Calculated properties

MACE-MPA-0 (machine-learned potential) run on InGa2AlS6 (R3, no. 146) finished: G_VRH = 22.42 GPa, Young's modulus (Voigt–Reuss–Hill average) = 61.67 GPa, second-order elastic constant C11 = 131.5 GPa, second-order elastic constant C12 = 77.54 GPa, second-order elastic constant C13 = 47.42 GPa, second-order elastic constant C33 = 135.7 GPa
PBEsol run on Pb2ZrHfO6 (Pm) finished: calculated density = 9.079 g/cc, mean nearest-neighbor separation = 2.096 Å, unit-cell parameter a = 4.167 Å, b lattice parameter = 4.107 Å, unit-cell parameter c = 8.340 Å, lattice angle β of the conventional cell = 91.15 deg
AM05 run on Ga6AlP3As4 (R3m, no. 160), +1.5% strain applied along the [11-20] axis finished: calculated lowest direct band-gap energy E_dir = 0.916 eV
r2SCAN run on ordered Sn0.125Si0.875 (Pmm2, no. 25), lattice fixed to that of GeSi7 finished: G_VRH = 61.71 GPa, Young's modulus (Voigt–Reuss–Hill average) = 156.3 GPa, Poisson's ratio (Voigt–Reuss–Hill average) = 0.266, longitudinal sound velocity v_l (polycrystalline) = 7.781 km/s, polycrystalline transverse sound velocity = 4.391 km/s